Simulation summary

* Al2 Ga1 N3 (space group P-3m1, trigonal), (11-20) facet, thickness t = 4.4 Å: PBEsol+D3 (remark: doubtful: it includes the strain energy of another functional's geometry) surface energy 3.52 J/m2
* Al3 Cu2 Ni1 (space group P-3m1, trigonal), (10-10) facet, thickness t = 10.7 Å: EAM (force field) surface energy 1.35 J/m2
* C4 Ge1 Si3 (space group Cm, monoclinic), (010) facet, thickness t = 5.7 Å: GGA-PBE surface energy 1.00 J/m2
* Hf1 Mo1 N2 (space group P-6m2, hexagonal), (11-20) facet, thickness t = 8.9 Å: GGA-PBE surface energy 2.03 J/m2